Simulation summary

a bilayer of GaSe-type Ga2SSe (S-Ga-Ga-Se from the bottom) on GaSe in AbbA CbbC stacking, sites lettered from the bottom, anions in capitals, strained to a common lattice by rev-vdW-DF2 with spin-orbit coupling (remark: not checked against measurements) -> E_VBM − E_vac (top-side vacuum, k at 0.14 of Γ→K) -5.541 eV, contribution of layer 1 from the bottom to the valence band maximum 64 %, contribution of layer 2 from the bottom to the valence band maximum 36 %, E_CBM(Γ) − E_vac (top side) -4.205 eV, layer-resolved CBM weight (layer 1, numbered bottom to top) 14 %, layer-resolved CBM weight (layer 2, numbered bottom to top) 86 %
bilayer of GaSe-type GaInS2 (S-Ga-In-S from the bottom) on GaSe-type GaInS2 (S-In-Ga-S from the bottom) in AbbA BccB stacking, sites lettered from the bottom, anions in capitals by HSE06 on r2SCAN+rVV10 geometries (remark: not checked against measurements) -> E_VBM − E_vac (top-side vacuum, k at 0.14 of Γ→K) -6.848 eV, contribution of layer 1 from the bottom to the valence band maximum 51 %, contribution of layer 2 from the bottom to the valence band maximum 49 %, E_CBM(Γ) − E_vac (top side) -4.352 eV, layer-resolved CBM weight (layer 1, numbered bottom to top) 48 %, layer-resolved CBM weight (layer 2, numbered bottom to top) 52 %